Computed values

- Ga₄AuPt (P4/mmm, #123): r²SCAN wavelength (dip in reflectance) 480 nm, reflectance (dip in reflectance) 45 %